First-principles data

- Br-substituted bixbyite Y2O3(111) (initially bare, 0.5 O nm⁻² replaced, 2 Br for each), cell area 1.94 nm²: r2SCAN+rVV10 (remark: from a provisional projection) mean Br-Y ICOHP (added Br bonded to 3 Y) -2.11 eV, mean Br-Y bond order ICOBI (added Br bonded to 3 Y) 0.33